DFT results

harmonic transition-state theory on r2SCAN+rVV10//rev-vdW-DF2 gives the reaction Si3H8* → SiH3SiH2SiH2* + H* on Si-terminated C54-TiSi2(111) precovered with 4.4 CH3CH(CH3)O per nm² (1.36 nm² cell) (remark: the same calculation in rev-vdW-DF2 missed its lab check on clean surfaces' barriers; the surface itself rearranges; the layer rearranges into a higher form than its reference, and a lower one may exist; the layer has a lower arrangement that the search missed; the saddle has no imaginary mode on a rigid slab; counts from the reactant's rearranged layer; the top may be too high, as its layer is in a higher form than the reactant's; the search may have missed a lower arrangement of the layer; the barrier may be too low, as DFT didn't follow the whole path) a log10 of the backward rate constant in s⁻¹ (300 °C, per site at unit coverages) of -1.3.

DD-r2SCAN gives C on O's site next to P on Si's site in alpha-quartz SiO2 (P3221) (net spin 0 μB at charge +3 and 1 μB at charge +2) (remark: one charge is never the lowest (negative U); the pair isn't bound at some charges; an unsure charge correction; one vibration describes it poorly; such barriers missed their lab check, and real ones can be far lower) a classical capture barrier from the configuration-coordinate curves (hole capture at charge +2) of 0.25 eV and a Marcus capture barrier (hole capture at charge +2) of 0.02 eV.

RPBE//rev-vdW-DF2 predicts that dissociation of adsorbed AlH2(N(CH3)3) into adsorbed AlH(N(CH3)3) and an adsorbed H atom on the (111) surface of Pt (remark: a pose with a barely broken bond is lower; the path may rise further; only an estimate, as no saddle converged) has an activation barrier from the adsorbed reactant of 0.23 eV.

HSE06-D3(BJ)//r2SCAN+rVV10 predicts that a neutral Al atom on Ge's site in Ge(001)-(2×1)-Cl surface (1.28 nm² simulation cell) (remark: r2SCAN+rVV10 missed its lab check) has a segregation energy from the ninth atomic layer to the top atomic layer (negative if favourable) of -0.82 eV, a segregation energy from the ninth atomic layer to the second atomic layer (negative if favourable) of 0.10 eV, a segregation energy from the ninth atomic layer to the third atomic layer (between the dimer rows) (negative if favourable) of -0.20 eV, a segregation energy from the ninth atomic layer to the third atomic layer (under a dimer row) (negative if favourable) of 0.23 eV, a segregation energy from the ninth atomic layer to the fourth atomic layer (between the dimer rows) (negative if favourable) of -0.09 eV and a segregation energy from the ninth atomic layer to the fourth atomic layer (under a dimer row) (negative if favourable) of 0.12 eV.

r2SCAN+rVV10 predicts that perovskite SrZrO3:Ta,N (1 Ta_Zr + 1 N_O per 8 f.u.) (lowest-energy configuration found, zero stress, space group P1, pseudocubic axes with a ≤ b ≤ c) (remark: this method missed its lab check; the cell is polar, so this may be a frozen ferroelectric's response) has a soft-mode frequency along a of 212 cm-1, a soft-mode frequency along b of 202 cm-1, a soft-mode frequency along c of 222 cm-1, a soft-mode share of the ionic permittivity along a of 0.20, a soft-mode share of the ionic permittivity along b of 0.15 and a soft-mode share of the ionic permittivity along c of 0.11.

r2SCAN+rVV10 gives the etch step HBr(g) → Br (on 3 Ti) + H (on 3 Ti) (HBr breaking its H-Br bond) on TiN(111)-Ti termination, bare (in-plane supercell area: 0.93 nm2) (remark: not checked against measurements; its electronic state is in doubt; r2SCAN+rVV10's magnetism here may be an artefact) a reaction energy (from the separated reactants to the product) of -4.05 eV.

RPBE//rev-vdW-DF2 predicts that the reaction SiBrCH3* → CH3* + SiBr* on Si-terminated Mo5Si3(110) (remark: not checked against measurements) has a reaction energy (each species adsorbed separately) of 0.38 eV.

r2SCAN meta-GGA gives substitutional Sn on Al sites at the Σ3 (111)[1-10] STGB in CsCl-structured RuAl (solute coverage 1.62 atoms/nm²) (remark: not checked against measurements) a segregation energy from the same sort of site in bulk RuAl (negative if bound) (most stable site) of -0.29 eV.

PBE0-D3(BJ)/SMD//B3LYP-D4 gives the aqueous cleavage of the Ge-Ge bond of GeH(GeH3)(OH)-GeH3 (a cluster model of germanium) by water (helped by NH3) (3 further explicit waters, etchant at 1 mol/L, associative path) (remark: this method missed its lab check) a Gibbs energy of the reactant complex relative to the separated reactants (25 °C) of 15.4 kJ/mol, a Gibbs energy of the first intermediate relative to the separated reactants (adduct, 25 °C) of 56.5 kJ/mol, a Gibbs energy of the second transition state relative to the separated reactants (Ge-Ge breaks, 25 °C) of 101.5 kJ/mol, a Gibbs energy of the second intermediate relative to the separated reactants (with the bond broken and a new group on the center, 25 °C) of 82.3 kJ/mol, a Gibbs energy of the third transition state relative to the separated reactants (H transfer, 25 °C) of 107.0 kJ/mol and a Gibbs energy of the product complex relative to the separated reactants (25 °C) of 24.6 kJ/mol.

r2SCAN+rVV10 predicts that a 6-atom Al cluster on β-Si3N4(10-10) with 4.5 NH2 and 4.5 NH per nm² (lowest form found, unreacted with the surface) (remark: this method missed its lab check; may include a change of the surface itself) has a binding energy per atom against isolated adatoms (positive if bound) of 1.25 eV and an energy to detach one atom as an isolated adatom of 1.80 eV.

harmonic transition-state theory on rev-vdW-DF2 predicts that the elementary step RhF6* → RhF5* + F* on NH-covered Rh(111) with 6.0 preadsorbed NH per nm² (periodic surface cell of 1.01 square nanometres) (remark: this method missed its lab check on clean surfaces' barriers; the layer rearranges into a higher form than its reference, and a lower one may exist; may be too fast, as any rise to the separated fragments isn't counted) has a log10 of the forward rate constant in s⁻¹ (200 °C) of 5.3, a log10 of the forward rate constant in s⁻¹ (300 °C) of 6.5 and a log10 of the forward rate constant in s⁻¹ (400 °C) of 7.4.

HSE06 hybrid DFT gives a Ga-on-Hf substitution neighboring an Y-on-Zr substitution in ordered Hf0.5Zr0.5O2 (Pc) (polar orthorhombic phase, Hf and Zr in alternate (001) planes, charge -1, spin 1/2, about C1 symmetry, nucleus: Hf with 7 O at 2.03 to 2.29 Å, 2.29 Å from the atom with the most spin) (remark: this charge is never the stable one) a net spin on the atom (in its Voronoi cell) of -0.013 electrons, a net p spin on the atom (in its PAW sphere) of -0.001 electrons and a net d spin on the atom (in its PAW sphere) of -0.012 electrons.